First-principles data

| Crystal | Space group | System | Method | Result |
|---|---|---|---|---|
| wurtzite GaN | P63mc | (C_{Ga}–Vac_{Ga}) defect complex | r²SCAN | minimum computed energy of the pair at 4.5 Å relative to the pair at its shortest separation (total charge -2) 1.27 eV |
| baddeleyite-type HfO2 | - | (Ca_{Hf}–F_{O}) defect complex | r²SCAN | minimum computed energy of the pair at 3.57 Å relative to the pair at its shortest separation (total charge -1) 0.57 eV; minimum computed energy of the pair at 3.73 Å relative to the pair at its shortest separation (total charge -1) 0.65 eV; minimum computed energy of the pair at 3.92 Å relative to the pair at its shortest separation (total charge -1) 0.61 eV; minimum computed energy of the pair at 4.28 Å relative to the pair at its shortest separation (total charge -1) 0.64 eV; minimum computed energy of the pair at 4.52 Å relative to the pair at its shortest separation (total charge -1) 0.62 eV; minimum computed energy of the pair at 4.77 Å relative to the pair at its shortest separation (total charge -1) 0.58 eV |